First-principles data

Task: estimate the PBE result for ZrV2N2 in P21212, No. 18 (spin-unpolarized).
Answer: density 6.50 g/cc, cohesive energy of the solid 6.69 eV/atom and D(EF) 0.64 per eV per atom

Task: estimate the r2SCAN result for Sr2Hg4TlSn in P4/mmm, No. 123.
Answer: density 9.84 g/cc, formation energy with respect to competing phases 43 meV/atom, cohesive energy of the solid 1.78 eV/atom and D(EF) 0.44 per eV per atom

Task: estimate the r2SCAN+U result for FeMo2O6 in P-421m, No. 113.
Answer: density 5.70 g/cc and formation energy with respect to competing phases 11 meV/atom

Q: What does rev-vdW-DF2 give for defect chalcopyrite ZnIn2Te4?
A: The density is 5.66 g/cc and the formation energy with respect to competing phases is -25 meV/atom.
In experiments on ZnIn2Te4 (I-4), the density is 5.83 g/cm³ (defect chalcopyrite).

Q: What does r2SCAN+U+rVV10 give for Rb3Fe2Br2Cl7 in Cm, No. 8?
A: The density is 3.38 g/cc and the formation energy with respect to competing phases is -22 meV/atom.

Task: estimate the r2SCAN result for SrNiPt4Sb3 in Cmcm, No. 63.
Answer: density 11.45 g/cc, formation energy with respect to competing phases 76 meV/atom, cohesive energy of the solid 4.62 eV/atom and D(EF) 0.32 per eV per atom

Q: What does PBE give for LiYSbH in P-6m2?
A: The density is 5.33 g/cc, the formation energy with respect to competing phases is 43 meV/atom and the cohesive energy of the solid is 3.47 eV/atom.

Q: What does r2SCAN+D4 give for (HNO3)2(Cl2) in P21/c?
A: The density is 1.92 g/cc and the formation energy with respect to competing phases is 25 meV/atom.

Q: What does r2SCAN+rVV10 give for CsScBr3 in P63/mmc?
A: The density is 4.31 g/cc, the formation energy with respect to competing phases is -5 meV/atom, the cohesive energy of the solid is 3.83 eV/atom and the D(EF) is 0.11 per eV per atom.

Q: What does r2SCAN+U give for Na2CrMoO4 in P2/m, No. 10?
A: The density is 4.89 g/cc.

Q: What does r2SCAN+rVV10 give for Tl2BaCr2O8 in R-3m, No. 166?
A: The density is 6.26 g/cc, the formation energy with respect to competing phases is -8 meV/atom and the cohesive energy of the solid is 4.92 eV/atom.

Task: estimate the r2SCAN result for CuCr2Se2SCl in P41, No. 76.
Answer: density 4.82 g/cc and formation energy with respect to competing phases 6 meV/atom